Simulation summary

* gas-phase dissociation ZnCl2(NMe3)⁺ (in loosely held pieces) → ZnCl(NMe3) + Cl⁺: ωB97M-V//ωB97X-D3(BJ) (remark: not checked against measurements) 0 K dissociation energy 9.20 eV
* loss of I⁻ from gaseous AsOI⁻ to give AsO: ωB97M-V//ωB97X-D3(BJ) (remark: not checked against measurements) 0 K dissociation energy 1.13 eV
* OH loss from the weakly bound gas-phase complex SO(OH)₂⁻ to give SO(OH)⁻, parent molecule: sulfurous acid: ωB97M-V//ωB97X-D3(BJ) (remark: not checked against measurements) 0 K dissociation energy 3.99 eV
* the gas-phase dissociation ZnMe(vinyl)⁺ → ZnMe⁺ + C2H3: ωB97M-V//ωB97X-D3(BJ) (remark: not checked against measurements) 0 K dissociation energy 1.80 eV
* gas-phase dissociation GeMe3(StBu)⁻ → GeMe3 + StBu⁻: ωB97M-V//ωB97X-D3(BJ) (remark: not checked against measurements; the ion is at best metastable) 0 K dissociation energy 0.74 eV
* gas-phase dissociation AlH2Et⁺ → AlH2 + C2H5⁺: ωB97M-V//ωB97X-D3(BJ) (remark: not checked against measurements) 0 K dissociation energy 2.43 eV
* gas-phase dissociation CrMe⁺ → Cr⁺ + CH3: ωB97M-V//ωB97X-D3(BJ) (remark: not checked against measurements) 0 K dissociation energy 1.58 eV
* gas-phase fragmentation of the loose ion–neutral complex C₂H₅Br⁻ to H⁻ + CH₂BrCH₂, parent molecule: bromoethane: ωB97M-V//ωB97X-D3(BJ) (remark: not checked against measurements) 0 K dissociation energy 3.95 eV
* gas-phase dissociation SnH2Me2⁺ → SnHMe2 + H⁺: ωB97M-V//ωB97X-D3(BJ) (remark: not checked against measurements) 0 K dissociation energy 7.54 eV
* the gas-phase dissociation W(CO)2(N2)⁺ → W(CO)2 + N2⁺: ωB97M-V//ωB97X-D3(BJ) (remark: not checked against measurements; unsure, as CCSD(T) disagrees) 0 K dissociation energy 9.94 eV
* the gas-phase dissociation Al(iPr)Cl2⁻ → Al(iPr)Cl⁻ + Cl: ωB97M-V//ωB97X-D3(BJ) (remark: not checked against measurements) 0 K dissociation energy 4.29 eV
* gas-phase dissociation SiH2(OiPr)⁺ → SiH2⁺ + OiPr: ωB97M-V//ωB97X-D3(BJ) (remark: not checked against measurements) 0 K dissociation energy 6.01 eV
* the gas-phase dissociation Te(SiH3)⁻ → Te⁻ + SiH3: ωB97M-V//ωB97X-D3(BJ) (remark: not checked against measurements) 0 K dissociation energy 3.10 eV
* gas-phase dissociation ZnEt(vinyl)⁺ → ZnEt + C2H3⁺: ωB97M-V//ωB97X-D3(BJ) (remark: not checked against measurements) 0 K dissociation energy 3.34 eV
* the gas-phase dissociation CuCp(SMe2)⁺ → CuCp⁺ + Me2S: ωB97M-V//ωB97X-D3(BJ) (remark: not checked against measurements) 0 K dissociation energy 2.21 eV
* the gas-phase dissociation SiHClBr⁻ → SiClBr + H⁻: ωB97M-V//ωB97X-D3(BJ) (remark: not checked against measurements) 0 K dissociation energy 3.64 eV
* gas-phase dissociation RuI2(CO)4⁺ (rearranged) → RuI2(CO)3⁺ (rearranged) + CO: ωB97M-V//ωB97X-D3(BJ) (remark: not checked against measurements) 0 K dissociation energy 1.51 eV
* gas-phase dissociation WCp(CO)⁻ → W(CO) + Cp⁻: ωB97M-V//ωB97X-D3(BJ) (remark: not checked against measurements; a ground state's spin is unsure; spin-contaminated; the ion may have a lower form) 0 K dissociation energy 3.92 eV
* gas-phase O-loss channel [ReO₂F₃]⁺ → [ReOF₃]⁺ + O: ωB97M-V//ωB97X-D3(BJ) (remark: not checked against measurements) 0 K dissociation energy 2.34 eV
* the gas-phase dissociation ZrCl(NH2)⁻ → Zr(NH2)⁻ + Cl: ωB97M-V//ωB97X-D3(BJ) (remark: not checked against measurements) 0 K dissociation energy 5.73 eV
* gas-phase unimolecular decomposition of the Al(GeH₃)Cl₂ cation to Al(GeH₃)Cl + Cl⁺: ωB97M-V//ωB97X-D3(BJ) (remark: not checked against measurements) 0 K dissociation energy 8.58 eV
* unimolecular decomposition of gaseous W(NH₂)⁺ to NH₂⁺ and atomic tungsten: ωB97M-V//ωB97X-D3(BJ) (remark: not checked against measurements; includes a large, rough spin-orbit shift; a ground state's spin is unsure) 0 K dissociation energy 8.10 eV
* RhHCl⁻ + Cl dissociation channel of isolated RhHCl₂⁻: ωB97M-V//ωB97X-D3(BJ) (remark: not checked against measurements) 0 K dissociation energy 4.22 eV
* the gas-phase dissociation Te(SiH3)⁻ → Te + SiH3⁻: ωB97M-V//ωB97X-D3(BJ) (remark: not checked against measurements) 0 K dissociation energy 3.56 eV